Calculated properties

Nd-substituted m-phase ZrO$_2$ (P21/c) with a Nd cation fraction of 6.25% and a compensating O-vacancy fraction of 1.56%, lattice-matched to the polar phase's (001) plane under +2% biaxial strain, own minimum-energy orientation, cation disorder from a single Zr$_{30}$Nd$_2$O$_{63}$ SQS | r2SCAN+rVV10 | mean Bader charge of Nd 2.20 e | mean Bader charge of Zr 2.68 e | mean Bader charge of O -1.35 e
polar orthorhombic (Pca21) HfO$_2$ with Nd on 6.25% of the cation sites and compensating vacancies on 1.56% of the O sites, (111) epitaxial film, +2% biaxial strain, alloy modeled by one Hf$_{30}$Nd$_2$O$_{63}$ SQS | r2SCAN+rVV10 | mean Bader charge of Nd 2.21 e | mean Bader charge of Hf 2.73 e | mean Bader charge of O -1.37 e
antipolar orthorhombic (Pbca) ZrO2 with Nd on 18.8% of the cation sites and compensating vacancies on 4.69% of the O sites, stress-free, one quasi-random Zr26Nd6O61 cell | r2SCAN+rVV10 | mean Bader charge of Nd 2.21 e | mean Bader charge of Zr 2.67 e | mean Bader charge of O -1.36 e